Computed values

r²SCAN predicts that NaMoTl$_2$F$_6$ (#225) ((111)-plane biaxial strain: -1%) (remark: without LO-TO splitting) has a highest phonon wavenumber at q = 0 (without LO–TO splitting) of 535 cm⁻¹.

PBEsol predicts that SrLaPt2Ge6 (Amm2) (remark: without LO-TO splitting) has a highest phonon wavenumber at q = 0 (without LO–TO splitting) of 255 cm⁻¹.

HISS gives ZrGeSb (P4/nmm) (remark: without LO-TO splitting) a highest phonon wavenumber at q = 0 (without LO–TO splitting) of 225 cm⁻¹.

r²SCAN predicts that MgCdZn$_2$Se$_2$S$_2$ (#5) ((001)-plane biaxial strain: -1.5%) (remark: without LO-TO splitting) has a highest phonon wavenumber at q = 0 (without LO–TO splitting) of 366 cm⁻¹.

PBEsol predicts that Ti$_3$Ru$_4$Ta (#47) (remark: without LO-TO splitting) has a highest phonon wavenumber at q = 0 (without LO–TO splitting) of 281 cm⁻¹.

PBEsol predicts that HfZrAu2 (Pmmm) (remark: without LO-TO splitting) has a highest phonon wavenumber at q = 0 (without LO–TO splitting) of 174 cm⁻¹.

r²SCAN gives Sc2AgGa3 (Pmm2) (at 4 GPa) (remark: without LO-TO splitting) a highest phonon wavenumber at q = 0 (without LO–TO splitting) of 263 cm⁻¹.

PBEsol predicts that La4Ru4Si3Ge (I4mm) (at 0.5 GPa) (remark: without LO-TO splitting) has a highest phonon wavenumber at q = 0 (without LO–TO splitting) of 358 cm⁻¹.

PET-OMat-S+D3(BJ) (machine-learned potential) predicts that CsLiSe (#129) (remark: without LO-TO splitting) has a highest phonon wavenumber at q = 0 (without LO–TO splitting) of 344 cm⁻¹.

r²SCAN predicts that Ba$_2$H$_2$O$_2$ClBr (#156) (in the Sr$_2$H$_2$O$_2$ClBr lattice) (remark: without LO-TO splitting) has a highest phonon wavenumber at q = 0 (without LO–TO splitting) of 3801 cm⁻¹.

HSE06+D3(BJ) predicts that TaReS$_3$Te (#156) (remark: without LO-TO splitting) has a highest phonon wavenumber at q = 0 (without LO–TO splitting) of 414 cm⁻¹.

HISS gives MgYCuZn (#216) (in the MgScCuZn lattice) (remark: without LO-TO splitting) a highest phonon wavenumber at q = 0 (without LO–TO splitting) of 271 cm⁻¹.